Formula & Case & Method & Remark & Result \\
\hline
BBr₃ + SiCl₄ → BBr₂Cl + SiBrCl₃ (gas-phase ligand exchange) & - & transition-state theory with Eckart tunneling on ωB97M-V//ωB97X-D3(BJ) & not checked against measurements & log10 P_rxn (per collision, T = 100 °C, high-pressure limit) -24.0; log10 P_rxn (per collision, T = 200 °C, high-pressure limit) -20.0; log10 P_rxn (per collision, T = 300 °C, high-pressure limit) -17.5; log10 P_rxn (per collision, T = 400 °C, high-pressure limit) -15.6 \\
rhombohedral MoS₂ & H interstitial & DFT-HSE06 & a charge may not be stable; a lower state may be missing; not checked against measurements & (0/-) thermodynamic transition level below the conduction band edge 0.18 eV \\